First-principles data

We ran DD-RSH-CAM on an As atom occupying a N lattice site (As(N)) in Al₇BN₈ (Cm, No. 8) (ordered alloy structure, 2a position with a local environment of 1 B and 3 Al, site–neighbour distances averaging 1.83 Å) (remark: this charge state isn't settled) and found that its dNN(As–N) at q = +6 is 1.83 angstrom, its As dopant offset from the lattice site at q = +6 is 1.68 angstrom, its dNN(As–N) at q = +2 is 1.99 angstrom, its As dopant offset from the lattice site at q = +2 is 0.24 angstrom, its dNN(As–B) at q = 0 is 2.01 angstrom and its As dopant offset from the lattice site at q = 0 is 0.05 angstrom.